Ca7CdO48Te8Ti8 (space group P312, No. 149)
functional: r2SCANh
volume per atom: 12.7 A^3/atom

CuNbS2 (space group P63/mmc), neutral S vacancy
functional: DFT (r2SCAN)
change in net spin moment caused by a single vacancy: 0.00 μ_B

BLiS3Sr (space group Pnma, No. 62)
functional: an optimally tuned hybrid (PBE-based, with a spin-orbit correction)
calculated energy difference ΔEg between the smallest direct and fundamental band gaps using the optimally tuned (OT) hybrid: 0.05 eV

Pb2TeO5 (space group C2/c), (310) surface
functional: r2SCAN+rVV10
remark: perhaps lowered by a distortion
surface energy σ: 0.68 J/m^2

GaMg5Sn (space group C2/m, No. 12)
functional: DFT (r2SCAN)
magnetic moment: 0.00 Bohr magnetons per atom

ordered MgTe0.75S0.25 (space group Pmm2, No. 25), Cu in an interstitial position (Cu_i)
functional: r2SCAN+rVV10
Δμ_tot of the cell upon incorporation of a single Cu atom: 0.00 μ_B

(110)-oriented Nb3P surface (space group P4_2/n, No. 86)
functional: DFT (r2SCAN)
work function φ: 3.40 eV

(100)-oriented CoGeLiTi surface (space group F-43m, No. 216), NM calculation
functional: DFT (r2SCAN)
remark: may be polar
surface energy σ: 2.13 J/m^2